Formula & Space group & Case & Theory & Remark & Result \\
\hline
V2O3(SeO4)2 & C2/c & Ti on V's site, in equilibrium with the phases into which the crystal would decompose & r²SCAN with HSE06 band edges & further charges may be stable & formation energy at the VBM for charge state +3 -2.46 eV; formation energy at the VBM for charge state +2 -2.38 eV; formation energy at the VBM for charge state +1 -0.53 eV; formation energy at the VBM for charge state 0 1.53 eV; formation energy at the VBM for charge state -1 3.43 eV \\
orthorhombic SrLaInO4 & Pca21 & Sn_In, in the growth that favours it most & r²SCAN with HSE06 band edges & further charges may be stable & formation energy at the VBM for charge state +1 -2.55 eV; formation energy at the VBM for charge state -1 5.04 eV \\
cubic La2O3 & Ia-3 & C on O's site, in the growth that favours it most & r²SCAN with HSE06 band edges & - & formation energy at the VBM for charge state +4 -8.13 eV; formation energy at the VBM for charge state +3 -5.17 eV; formation energy at the VBM for charge state +1 0.15 eV; formation energy at the VBM for charge state -1 6.22 eV; formation energy at the VBM for charge state -2 9.95 eV \\
tetragonal CuInSiS4 & I-4 & Sn_In, in the growth that favours it most & r²SCAN with HSE06 band edges & - & formation energy at the VBM for charge state +1 -0.70 eV; formation energy at the VBM for charge state 0 0.88 eV; formation energy at the VBM for charge state -1 2.77 eV \\